* Ge2 N8 Si1 Zr3 in Imm2, No. 44, neutral vacancy on the N sublattice (next to 1 Ge and 3 Zr), 28-atom simulation cell, with respect to the elemental phases: PBEsol formation energy E$_f$ 2.42 eV
* Mo1 Nb2 Ni1 in P4/mmm, No. 123, (110) facet, 9.1 Å thin film: HSE06 computed band gap 0.00 eV
* Mg14 Sn1 Y1 in P-6m2, No. 187, neutral vacancy on the Mg sublattice (next to 12 Mg), 32-atom simulation cell, with respect to the elemental phases: r2SCAN formation energy E$_f$ 1.21 eV
* Cr1 Ir5 Mo2 in Amm2, No. 38, neutral vacancy on the Ir sublattice (site 3 of 3), 32-atom simulation cell, with respect to the elemental phases: PBEsol formation energy E$_f$ 3.56 eV